formula, space group, system, theory, remark, atomic spin population (Voronoi partitioning) [electrons]
HfZrO4, Pc, "W on Hf's site, polar orthorhombic phase, Hf and Zr in alternate (001) planes, charge -2, spin 1, about C1 symmetry, nucleus: Zr with 7 O at 2.06 to 2.33 Å and 1 W at 2.87 Å, 2.87 Å from the atom with the most spin", r2SCAN on HSE06 geometries, this charge is never the stable one, -0.071